- Ba₂SiTe₄ (space group No. 11): GW (G0W0 from r²SCAN) theoretical Eg (direct) 2.37 eV, renormalisation factor Z at the valence-band maximum 0.78, Z factor at the conduction band edge 0.79, theoretical band gap with SOC 2.17 eV, theoretical Eg^dir (with SOC) 2.22 eV
- AlPd₂Zr₂ (space group No. 15): r²SCAN Im ε_inter at ħω = 3 eV 12, Im ε_inter at ħω = 5 eV 8.0
- Ba2Co(BO3)2 (space group C2/m): r²SCAN+U C46 7.5 GPa
- CrScAc₂O₆ (space group No. 14): r²SCAN+U electric field gradient (EFG) Vzz at scandium nuclei -0.50 ×10²¹ V/m², EFG asymmetry (Sc) 0.74, magnitude of e²qQ/h at the Sc site 2.67 MHz, highest Sc NQR frequency 0.538 MHz, electric field gradient (EFG) Vzz at chromium nuclei -0.25 ×10²¹ V/m², EFG asymmetry (Cr) 0.11
- SrSn6Bi2 (space group C2/m): r²SCAN+rVV10 spectral width of the hyperbolic regime 0.00 eV, average interband ε₂ between 800 and 2500 nm 57
- CuNi₄Zr (space group No. 216): r²SCAN atomic volume 12.3 A^3/atom
- Pu₂Cl₂F₃ (space group No. 12): r²SCAN shifted to the HSE06 gap index of refraction at 589 nm for light polarized 54° from the c-axis 2.24, nb(589 nm) 1.88, n(589 nm) at 30° from the a axis 1.89
- PdCuAg₂F₆ (space group No. 14): r²SCAN hole effective mass perpendicular to the ab plane 2.0 mₑ, hole eff. mass (a direction) 7.2 mₑ, hole effective mass along [010] 8.0 mₑ